{"compound": "surface step Ir(chd)* + O* → Ir* + cyclo[CH(O)CHCH₂CH₂CHCH]* on the Ir(100) surface", "system": "chd: 1,3-cyclohexadiene", "method": "r²SCAN+rVV10//rev-vdW-DF2", "remark": "the same calculation in rev-vdW-DF2 missed its lab check; the saddle is only one stage's, and another may be higher; DFT didn't follow the whole path", "transition-state energy relative to the separately adsorbed reactants [eV]": 2.21}